* Al(CH3)2Cl* → Al(CH3)2* + Cl* on Al/Ir-terminated IrAl(110) with 7.8 Cl/nm² preadsorbed, simulation cell of 1.02 nm² in the surface plane: r2SCAN+rVV10//rev-vdW-DF2 (remark: the same calculation in rev-vdW-DF2 missed its lab check on clean surfaces' barriers; the layer rearranges into a higher form than its reference, and a lower one may exist; no saddle was found on the path; the clean surface's value is doubtful) energy of the proposed path's top less that on the clean surface, both relative to the gas 3.33 eV
* MoBr4* → MoBr3* + Br* on Mo(110) already carrying 10.7 × 10¹⁴ Si adatoms/cm², simulation cell of 1.12 nm² in the surface plane: RPBE//rev-vdW-DF2 (remark: the clean surface's value is doubtful; no saddle was found on the path) energy of the proposed path's top less that on the clean surface, both relative to the gas 3.28 eV